{"formula": "ZnS", "sg": "P63mc", "case": "wurtzite structure, in shear on (0001) along [1-100], other stresses relaxed", "xc": "r2SCAN", "interatomic distance of the most elongated Zn-S neighbor pair at 0% applied shear strain [angstrom]": 2.338, "interatomic distance of the most elongated Zn-S neighbor pair at 1.4% applied shear strain [angstrom]": 2.339, "interatomic distance of the most elongated Zn-S neighbor pair at 3.5% applied shear strain [angstrom]": 2.340, "interatomic distance of the most elongated Zn-S neighbor pair at 7% applied shear strain [angstrom]": 2.343, "interatomic distance of the most elongated Zn-S neighbor pair at 10.5% applied shear strain [angstrom]": 2.351, "interatomic distance of the most elongated Zn-S neighbor pair at 14% applied shear strain [angstrom]": 2.361}